Computed values

When a neutral Hg interstitial in CsRbHgSn (Amm2) (32-atom cell, from the pure elements) is calculated with DFT (LDA) (remark: doubtful: it includes the strain energy of another functional's geometry), the formation energy is 0.06 eV.
We ran DFT-r2SCAN on the (100) surface of PtZn3 (Pmmn) (8.7 Å film) and found that its mean distance to the nearest neighbour is 2.607 Å, its distance between the film's outermost nuclei is 6.839 Å and its shortest distance between two atoms is 2.563 Å.
When tetragonal La4Ag3Cu (P4/mmm) is calculated with DFT-r2SCAN, the lattice constant a is 3.761 Å, the lattice constant c is 15.18 Å, the density is 7.290 g/cm³, the mean distance to the nearest neighbour is 3.245 Å and the shortest distance between two atoms is 3.172 Å.
When Rh2ZnB (Cmcm) is calculated with DFT-PBEsol, the lowest optical phonon at the zone centre (negative if imaginary) is 124.0 cm⁻¹.
We ran PBEsol+DMFT on Ti substituting for Mo in β-MoB2 (R-3m) (1 in 8) and found that its largest lasting moment of a d shell in the paramagnet is 0.092 μB and its largest instantaneous moment of a d shell is 1.723 μB.
When mercury substituting for gallium (site 2 of 2) in rhombohedral Ga2Al3BN6 (R3) (substituted fraction x = 1/8) is calculated with MS2, the calculated widest gap near the Fermi level is 2.639 eV and the calculated gap between filled and empty levels is 0.000 eV.
When the (010) surface of Ga5P3As2 (Imm2) (9.8 Å film) is calculated with DFT (LDA), the ionization energy is 5.33 eV.
We ran DFT-PBEsol on a (110)-oriented surface of orthorhombic CsYHgSe3 (Cmcm) (slab thickness = 8.1 Å) and found that its electron affinity is 3.07 eV.
We ran PBEsol+DMFT on a (010)-oriented surface of orthorhombic MgPdF4 (Cmmm) (slab thickness = 6.7 Å) and found that its largest lasting moment of a d shell in the paramagnet is 1.867 μB and its largest instantaneous moment of a d shell is 1.902 μB.
We ran DFT-r2SCAN on a neutral gallium vacancy defect (site 2 of 4) in monoclinic Ga4AlAsSb4 (Cm) (30-site supercell) and found that its mean outward shift of the defect site's first shell of neighbours is -0.240 Å and its largest shift of a host atom is 0.276 Å.
We ran BLYP on a (110)-oriented surface of tetragonal Rh8Cu (I4/mmm) (slab thickness = 11.3 Å) and found that its calculated band gap is 0.00 eV.
When a (110)-oriented surface of tetragonal La4YIn5 (P4/mmm) (slab thickness = 5.4 Å) is calculated with DFT-HSE06 (remark: doubtful: it includes the strain energy of another functional's geometry), the surface energy is 0.82 J/m2.
When a (110)-oriented surface of cubic VIrCuGa (F-43m) (slab thickness = 10.5 Å) is calculated with DFT-r2SCAN (remark: doubtful), the density of states within about 0.2 eV of the Fermi level is 0.375 states/eV per atom, the spin polarisation near the Fermi level is -12.84 % and the largest spin moment on one atom is 1.800 μB.
When a neutral copper-on-gallium antisite defect (8-fold site) in tetragonal Ir4CuGa3 (I4/mmm) (32-site supercell, all Δμ = 0 relative to the elemental phases) is calculated with r2SCAN+D3(BJ)-ATM, the formation energy is 1.77 eV.
When a (100)-oriented surface of tetragonal SrCu2As2 (P4/nmm) (slab thickness = 4.2 Å) is calculated with DFT-PBEsol, the surface energy is 0.79 J/m2.
We ran DFT-r2SCAN on orthorhombic CsKS (Pnma) and found that its lattice constant a is 8.626 Å, its lattice constant b is 5.179 Å, its lattice constant c is 9.419 Å, its density is 3.221 g/cm³, its mean distance to the nearest neighbour is 3.288 Å and its mean distance from Cs to its 13 nearest neighbours is 3.870 Å.